Computed values

O_i near the SiO₂/4H-SiC(1-100) interface (0.1 Å from interface 2 on the a-SiO₂ side, q = +2: 1 C + 2 Si neighbours, q = -2: 2 Si neighbours) was studied in r²SCAN (remark: one site in one model; the same calculation in HSE06 missed its lab check), where its transition level above valence band of 4H-SiC (+1/0) equals 0.69 eV.